DFT results

Crystal; System; Theory; Remark; Ionic polarization from formal charges [μC/cm²]
rutile TiO2 with 1 Y for Ti and 1 F for O in 16 formula units; lowest arrangement found, stress-free, space group Cm, the ideal rutile cell's axes a ≤ b; r²SCAN+rVV10; "not checked against measurements; the rutile cell can't hold a distortion that may lower it; functionals disagree on how polar it is; the cell is polar, so this may be a frozen ferroelectric's response; undoped rutile TiO2 comes out much too soft; includes local shifts around the defects"; 3.0
rutile TiO2 supercell (8 formula units) with 2 In and 2 Sb substituting for Ti atoms; most stable configuration found, fully relaxed, C2/m symmetry, ideal rutile axes, a ≤ b; r²SCAN+rVV10; "not checked against measurements; functionals disagree on whether it's polar; undoped rutile TiO2 comes out much too soft; includes local shifts around the defects"; 0.0